At the scalar-relativistic PBE0 level, an isolated system of one neutral oxygen atom and one neutral indium atom (lowest electronic state found, relative to the separate atoms) (remark: not checked against measurements) shows an interaction energy (0.5 Å apart) of 799.5 eV, an interaction energy (0.6 Å apart) of 443.1 eV, an interaction energy (0.7 Å apart) of 257.1 eV, an interaction energy (0.8 Å apart) of 155.0 eV, an interaction energy (0.9 Å apart) of 95.87 eV and an interaction energy (1 Å apart) of 59.93 eV.

At the scalar-relativistic Hartree-Fock level, an isolated pair of neutral Te and Ba atoms (lowest electronic state found, relative to the separate atoms) (remark: not checked against measurements) shows an interaction energy (0.35 Å apart) of 10329.6 eV, an interaction energy (0.4 Å apart) of 7212.6 eV, an interaction energy (0.45 Å apart) of 5173.8 eV, an interaction energy (0.5 Å apart) of 3801.7 eV, an interaction energy (0.6 Å apart) of 2108.4 eV and an interaction energy (0.7 Å apart) of 1278.0 eV.

At the scalar-relativistic Hartree-Fock level, an isolated system of one neutral scandium atom and one neutral hafnium atom (lowest electronic state found, relative to the separate atoms) (remark: not checked against measurements) shows an interaction energy (0.7 Å apart) of 617.8 eV, an interaction energy (0.8 Å apart) of 368.6 eV and an interaction energy (0.9 Å apart) of 226.2 eV.

According to scalar-relativistic r2SCAN, an isolated system of one neutral silicon atom and one neutral cobalt atom (lowest electronic state found, relative to the separate atoms) (remark: not checked against measurements) has an interaction energy (0.5 Å apart) of 750.3 eV, an interaction energy (0.6 Å apart) of 433.0 eV and an interaction energy (0.7 Å apart) of 258.5 eV.

According to scalar-relativistic MP2, an isolated system of one neutral titanium atom and one neutral nickel atom (lowest electronic state found, relative to the separate atoms) (remark: not checked against measurements) has an interaction energy (0.2 Å apart) of 11333.5 eV, an interaction energy (0.25 Å apart) of 6891.4 eV, an interaction energy (0.3 Å apart) of 4416.9 eV, an interaction energy (0.35 Å apart) of 2986.1 eV, an interaction energy (0.4 Å apart) of 2113.6 eV and an interaction energy (0.45 Å apart) of 1538.3 eV.

At the scalar-relativistic MP2 level, an isolated system of one neutral sulfur atom and one neutral hafnium atom (lowest electronic state found, relative to the separate atoms) (remark: not checked against measurements; lacks spin-orbit coupling, which matters here) shows an interaction energy (0.9 Å apart) of 194.8 eV, an interaction energy (1.2 Å apart) of 49.17 eV, an interaction energy (1.3 Å apart) of 30.96 eV, an interaction energy (1.4 Å apart) of 17.84 eV, an interaction energy (1.5 Å apart) of 8.899 eV and an interaction energy (1.6 Å apart) of 2.874 eV.

According to scalar-relativistic MP2, an isolated system of one neutral aluminum atom and one neutral ruthenium atom (lowest electronic state found, relative to the separate atoms) (remark: not checked against measurements) has an interaction energy (0.5 Å apart) of 1092.2 eV, an interaction energy (0.6 Å apart) of 617.6 eV, an interaction energy (0.8 Å apart) of 236.9 eV, an interaction energy (0.9 Å apart) of 150.4 eV, an interaction energy (1 Å apart) of 94.21 eV and an interaction energy (1.1 Å apart) of 58.50 eV.

According to scalar-relativistic PBE0, an isolated pair of neutral Na and Zr atoms (lowest electronic state found, relative to the separate atoms) (remark: not checked against measurements) has an interaction energy (1.1 Å apart) of 57.04 eV, an interaction energy (1.2 Å apart) of 39.33 eV, an interaction energy (1.3 Å apart) of 26.89 eV, an interaction energy (1.4 Å apart) of 18.29 eV, an interaction energy (1.5 Å apart) of 12.36 eV and an interaction energy (1.6 Å apart) of 8.419 eV.

According to scalar-relativistic MP2, an isolated system of one neutral carbon atom and one neutral potassium atom (lowest electronic state found, relative to the separate atoms) (remark: not checked against measurements) has an interaction energy (0.35 Å apart) of 791.1 eV, an interaction energy (0.4 Å apart) of 570.2 eV, an interaction energy (0.45 Å apart) of 426.4 eV, an interaction energy (0.5 Å apart) of 328.9 eV, an interaction energy (0.6 Å apart) of 204.1 eV and an interaction energy (0.7 Å apart) of 123.6 eV.

According to scalar-relativistic ωB97M-V, an isolated system of one neutral yttrium atom and one neutral zirconium atom (lowest electronic state found, relative to the separate atoms) (remark: not checked against measurements) has an interaction energy (1.3 Å apart) of 55.81 eV, an interaction energy (1.4 Å apart) of 36.05 eV, an interaction energy (1.5 Å apart) of 22.99 eV, an interaction energy (1.6 Å apart) of 14.14 eV, an interaction energy (1.8 Å apart) of 4.422 eV and an interaction energy (2 Å apart) of 0.700 eV.

According to scalar-relativistic Hartree-Fock, an isolated system of one neutral molybdenum atom and one neutral bismuth atom (lowest electronic state found, relative to the separate atoms) (remark: not checked against measurements; lacks spin-orbit coupling, which matters here) has an interaction energy (2 Å apart) of 7.138 eV, an interaction energy (2.2 Å apart) of 3.049 eV and an interaction energy (2.4 Å apart) of 1.113 eV.

According to scalar-relativistic PBE0, an isolated system of one neutral lithium atom and one neutral germanium atom (lowest electronic state found, relative to the separate atoms) (remark: not checked against measurements) has an interaction energy (0.7 Å apart) of 79.07 eV, an interaction energy (0.8 Å apart) of 48.77 eV, an interaction energy (0.9 Å apart) of 31.33 eV, an interaction energy (1 Å apart) of 20.90 eV, an interaction energy (1.1 Å apart) of 14.34 eV and an interaction energy (1.2 Å apart) of 9.998 eV.

According to scalar-relativistic ωB97M-V, an isolated pair of neutral S and Cu atoms (lowest electronic state found, relative to the separate atoms) (remark: not checked against measurements) has an interaction energy (0.5 Å apart) of 892.2 eV, an interaction energy (0.6 Å apart) of 505.8 eV, an interaction energy (0.7 Å apart) of 278.3 eV, an interaction energy (0.8 Å apart) of 157.5 eV, an interaction energy (0.9 Å apart) of 93.13 eV and an interaction energy (1 Å apart) of 57.16 eV.

At the scalar-relativistic MP2 level, an isolated pair of neutral He and Ru atoms (lowest electronic state found, relative to the separate atoms) (remark: not checked against measurements) shows an interaction energy (2.4 Å apart) of 0.208 eV, an interaction energy (2.6 Å apart) of 0.130 eV, an interaction energy (2.8 Å apart) of 0.078 eV and an interaction energy (3 Å apart) of 0.045 eV.

At the scalar-relativistic CCSD(T) level, an isolated system of one neutral magnesium atom and one neutral rhodium atom (lowest electronic state found, relative to the separate atoms) (remark: not checked against measurements) shows an interaction energy (1.8 Å apart) of 1.162 eV, an interaction energy (2 Å apart) of -0.584 eV and an interaction energy (2.2 Å apart) of -1.172 eV.

At the scalar-relativistic Hartree-Fock level, an isolated pair of neutral Mo and Pt atoms (lowest electronic state found, relative to the separate atoms) (remark: not checked against measurements) shows an interaction energy (0.35 Å apart) of 10939.1 eV, an interaction energy (0.4 Å apart) of 7513.3 eV, an interaction energy (0.45 Å apart) of 5232.2 eV, an interaction energy (0.5 Å apart) of 3708.6 eV, an interaction energy (0.6 Å apart) of 2010.4 eV and an interaction energy (0.7 Å apart) of 1164.6 eV.

According to scalar-relativistic r2SCAN, an isolated system of one neutral fluorine atom and one neutral potassium atom (lowest electronic state found, relative to the separate atoms) (remark: not checked against measurements) has an interaction energy (0.9 Å apart) of 50.24 eV, an interaction energy (1 Å apart) of 31.40 eV, an interaction energy (1.1 Å apart) of 20.18 eV, an interaction energy (1.2 Å apart) of 12.79 eV, an interaction energy (1.3 Å apart) of 7.355 eV and an interaction energy (1.4 Å apart) of 3.258 eV.

According to scalar-relativistic LDA, an isolated system of one neutral sulfur atom and one neutral bromine atom (lowest electronic state found, relative to the separate atoms) (remark: not checked against measurements) has an interaction energy (0.5 Å apart) of 1115.0 eV, an interaction energy (0.6 Å apart) of 617.9 eV, an interaction energy (0.7 Å apart) of 368.9 eV, an interaction energy (0.8 Å apart) of 235.7 eV, an interaction energy (0.9 Å apart) of 155.6 eV and an interaction energy (1 Å apart) of 102.9 eV.

At the scalar-relativistic LDA level, an isolated system of one neutral barium atom and one neutral hafnium atom (lowest electronic state found, relative to the separate atoms) (remark: not checked against measurements) shows an interaction energy (0.4 Å apart) of 8497.2 eV, an interaction energy (0.45 Å apart) of 5858.5 eV, an interaction energy (0.5 Å apart) of 4176.8 eV, an interaction energy (0.6 Å apart) of 2274.2 eV, an interaction energy (0.7 Å apart) of 1295.0 eV and an interaction energy (0.8 Å apart) of 765.8 eV.

According to scalar-relativistic Hartree-Fock, an isolated system of one neutral chlorine atom and one neutral tantalum atom (lowest electronic state found, relative to the separate atoms) (remark: not checked against measurements; lacks spin-orbit coupling, which matters here) has an interaction energy (1.6 Å apart) of 8.493 eV, an interaction energy (1.8 Å apart) of 1.078 eV and an interaction energy (2 Å apart) of -2.249 eV.

At the scalar-relativistic Hartree-Fock level, an isolated system of one neutral lanthanum atom and one neutral iridium atom (lowest electronic state found, relative to the separate atoms) (remark: not checked against measurements) shows an interaction energy (0.9 Å apart) of 537.3 eV and an interaction energy (1 Å apart) of 332.5 eV.

At the scalar-relativistic PBE0 level, an isolated pair of neutral Na atoms (lowest electronic state found, relative to the separate atoms) (remark: not checked against measurements) shows an interaction energy (0.35 Å apart) of 846.2 eV, an interaction energy (0.4 Å apart) of 597.8 eV, an interaction energy (0.45 Å apart) of 435.2 eV, an interaction energy (0.5 Å apart) of 326.5 eV, an interaction energy (0.6 Å apart) of 201.9 eV and an interaction energy (0.7 Å apart) of 140.6 eV.

At the scalar-relativistic r2SCAN level, an isolated system of one neutral arsenic atom and one neutral molybdenum atom (lowest electronic state found, relative to the separate atoms) (remark: not checked against measurements) shows an interaction energy (0.7 Å apart) of 644.5 eV, an interaction energy (0.8 Å apart) of 392.6 eV, an interaction energy (0.9 Å apart) of 249.2 eV, an interaction energy (1 Å apart) of 160.7 eV, an interaction energy (1.1 Å apart) of 104.2 eV and an interaction energy (1.2 Å apart) of 67.98 eV.

According to scalar-relativistic MP2, an isolated system of one neutral fluorine atom and one neutral gold atom (lowest electronic state found, relative to the separate atoms) (remark: not checked against measurements) has an interaction energy (0.6 Å apart) of 586.4 eV, an interaction energy (0.7 Å apart) of 334.7 eV, an interaction energy (0.8 Å apart) of 198.4 eV, an interaction energy (0.9 Å apart) of 119.8 eV, an interaction energy (1 Å apart) of 72.07 eV and an interaction energy (1.1 Å apart) of 42.23 eV.

According to scalar-relativistic Hartree-Fock, an isolated pair of neutral Mg and I atoms (lowest electronic state found, relative to the separate atoms) (remark: not checked against measurements) has an interaction energy (1.8 Å apart) of 4.971 eV, an interaction energy (2 Å apart) of 0.949 eV, an interaction energy (2.2 Å apart) of -0.980 eV and an interaction energy (2.4 Å apart) of -1.770 eV.

At the scalar-relativistic Hartree-Fock level, an isolated pair of neutral H and Mn atoms (lowest electronic state found, relative to the separate atoms) (remark: not checked against measurements) shows an interaction energy (0.05 Å apart) of 5049.8 eV, an interaction energy (0.07 Å apart) of 3206.0 eV, an interaction energy (0.1 Å apart) of 1904.9 eV, an interaction energy (0.125 Å apart) of 1348.3 eV, an interaction energy (0.15 Å apart) of 1004.8 eV and an interaction energy (0.2 Å apart) of 610.8 eV.

At the scalar-relativistic r2SCAN level, an isolated system of one neutral silicon atom and one neutral copper atom (lowest electronic state found, relative to the separate atoms) (remark: not checked against measurements) shows an interaction energy (0.5 Å apart) of 789.4 eV, an interaction energy (0.6 Å apart) of 457.9 eV, an interaction energy (0.7 Å apart) of 268.6 eV, an interaction energy (0.8 Å apart) of 153.3 eV, an interaction energy (0.9 Å apart) of 89.32 eV and an interaction energy (1 Å apart) of 53.57 eV.

According to scalar-relativistic PBE0, an isolated pair of neutral Ca and Y atoms (lowest electronic state found, relative to the separate atoms) (remark: not checked against measurements) has an interaction energy (2 Å apart) of 3.596 eV, an interaction energy (2.2 Å apart) of 1.880 eV, an interaction energy (2.4 Å apart) of 1.007 eV, an interaction energy (2.6 Å apart) of 0.345 eV and an interaction energy (2.8 Å apart) of -0.083 eV.

According to scalar-relativistic LDA, an isolated system of one neutral cobalt atom and one neutral ruthenium atom (lowest electronic state found, relative to the separate atoms) (remark: not checked against measurements) has an interaction energy (0.3 Å apart) of 7643.3 eV, an interaction energy (0.35 Å apart) of 5126.8 eV, an interaction energy (0.4 Å apart) of 3557.0 eV, an interaction energy (0.45 Å apart) of 2533.6 eV, an interaction energy (0.5 Å apart) of 1856.2 eV and an interaction energy (0.6 Å apart) of 1000.2 eV.

At the scalar-relativistic CCSD(T) level, an isolated system of one neutral chlorine atom and one neutral chromium atom (lowest electronic state found, relative to the separate atoms) (remark: not checked against measurements) shows an interaction energy (0.5 Å apart) of 843.2 eV, an interaction energy (0.6 Å apart) of 496.8 eV, an interaction energy (0.7 Å apart) of 299.3 eV, an interaction energy (0.8 Å apart) of 176.5 eV, an interaction energy (0.9 Å apart) of 106.7 eV and an interaction energy (1 Å apart) of 68.03 eV.

According to scalar-relativistic Hartree-Fock, an isolated system of one neutral indium atom and one neutral platinum atom (lowest electronic state found, relative to the separate atoms) (remark: not checked against measurements; lacks spin-orbit coupling, which matters here) has an interaction energy (1.1 Å apart) of 199.6 eV, an interaction energy (1.2 Å apart) of 130.6 eV, an interaction energy (1.3 Å apart) of 86.20 eV, an interaction energy (1.4 Å apart) of 56.43 eV, an interaction energy (1.5 Å apart) of 36.32 eV and an interaction energy (1.6 Å apart) of 23.01 eV.

According to scalar-relativistic r2SCAN, an isolated system of one neutral sulfur atom and one neutral potassium atom (lowest electronic state found, relative to the separate atoms) (remark: not checked against measurements) has an interaction energy (0.45 Å apart) of 969.8 eV, an interaction energy (0.5 Å apart) of 729.2 eV, an interaction energy (0.6 Å apart) of 445.0 eV, an interaction energy (0.7 Å apart) of 293.3 eV, an interaction energy (0.8 Å apart) of 198.3 eV and an interaction energy (0.9 Å apart) of 129.7 eV.